Computed values

Calculations on hexagonal W2Fe3P (space group P63/mmc, no. 194) with PET-OMat-S (machine-learned potential) yield a shear modulus (Hill average) of 107.2 GPa, a Young's modulus (Hill average) of 280.5 GPa, an elastic constant C11 of 401.3 GPa, an elastic constant C12 of 186.3 GPa, an elastic constant C13 of 163.4 GPa and an elastic constant C33 of 371.7 GPa.

With PET-OMat-S (machine-learned potential), we obtain for trigonal Hg4SSe3 (space group P3m1, no. 156) a shear modulus (Hill average) of 14.79 GPa, a Young's modulus (Hill average) of 39.78 GPa, an elastic constant C11 of 63.68 GPa, an elastic constant C12 of 35.74 GPa, an elastic constant C13 of 28.90 GPa and an elastic constant C33 of 70.48 GPa.

Calculations on tetragonal RuPd4Zn5 (space group P4/mmm, no. 123) with PET-MAD-S 1.6 (machine-learned potential) yield a shear modulus (Hill average) of 30.74 GPa, a Young's modulus (Hill average) of 86.06 GPa, an elastic constant C11 of 151.1 GPa, an elastic constant C12 of 148.7 GPa, an elastic constant C13 of 129.0 GPa and an elastic constant C33 of 171.1 GPa.

Calculations on VReFe4 (space group F-43m) with PET-OMat-S (machine-learned potential) yield a shear modulus (Hill average) of 92.49 GPa, a Young's modulus (Hill average) of 240.2 GPa, an elastic constant C11 of 302.3 GPa, an elastic constant C12 of 147.0 GPa, an elastic constant C44 of 103.9 GPa and a Poisson's ratio (Hill average) of 0.299.

With rVV10, we obtain for MnMoS4Cl (space group P4/nmm) a shear modulus (Hill average) of 13.60 GPa, a Young's modulus (Hill average) of 35.51 GPa, a largest spin moment on one atom of 3.345 μB and a Poisson's ratio (Hill average) of 0.305.

With PET-OMat-S (machine-learned potential), we obtain for Co2AlInO8 (space group P-1) a shear modulus (Hill average) of 76.20 GPa, a Young's modulus (Hill average) of 198.1 GPa, a Poisson's ratio (Hill average) of 0.300, a longitudinal speed of sound in a polycrystal of 7.090 km/s, a transverse speed of sound in a polycrystal of 3.791 km/s and an elastic Debye temperature of 582.9 K.

With LDA, we obtain for monoclinic K2TlInSb2 (space group Cm, no. 8) a shear modulus (Hill average) of 7.41 GPa, a Young's modulus (Hill average) of 20.07 GPa, a Poisson's ratio (Hill average) of 0.355, a longitudinal speed of sound in a polycrystal of 2.518 km/s, a transverse speed of sound in a polycrystal of 1.194 km/s and an elastic Debye temperature of 123.3 K.

Calculations on tetragonal GeSi7 (space group P-4m2, no. 115) with PET-OMAD-S (machine-learned potential) yield a shear modulus (Hill average) of 49.33 GPa, a Young's modulus (Hill average) of 124.0 GPa, an elastic constant C11 of 158.2 GPa, an elastic constant C12 of 36.10 GPa, an elastic constant C13 of 61.11 GPa and an elastic constant C33 of 132.4 GPa.

Calculations on BaYFe4P4 (space group P4/mmm) (at 3 GPa) with MACE-MPA-0 (machine-learned potential) yield a shear modulus (Hill average) of 57.45 GPa, a Young's modulus (Hill average) of 142.5 GPa, an elastic constant C11 of 219.9 GPa, an elastic constant C12 of 62.83 GPa, an elastic constant C13 of 66.85 GPa and an elastic constant C33 of 84.09 GPa.

Calculations on trigonal Mg2HgZnS4 (space group P3m1, no. 156) with MACE-MPA-0 (machine-learned potential) yield a shear modulus (Hill average) of 20.10 GPa, a Young's modulus (Hill average) of 53.86 GPa, an elastic constant C11 of 83.95 GPa, an elastic constant C12 of 45.15 GPa, an elastic constant C13 of 37.98 GPa and an elastic constant C33 of 94.43 GPa.

Calculations on rhombohedral InGa2Al3Sb6 (space group R3, no. 146) with PBEsol yield a shear modulus (Hill average) of 27.37 GPa, a Young's modulus (Hill average) of 69.67 GPa, an elastic constant C11 of 91.75 GPa, an elastic constant C12 of 35.17 GPa and an elastic constant C13 of 24.95 GPa.

Calculations on NaPrRuH6 (space group P42/mmc) with PET-OMat-S (machine-learned potential) yield a shear modulus (Hill average) of 26.87 GPa, a Young's modulus (Hill average) of 69.16 GPa, a highest zone-centre vibration of the computed cell of 1794 cm⁻¹, an energy relative to the F-43m order of 16.07 meV/atom, a Poisson's ratio (Hill average) of 0.287 and a longitudinal speed of sound in a polycrystal of 4.391 km/s.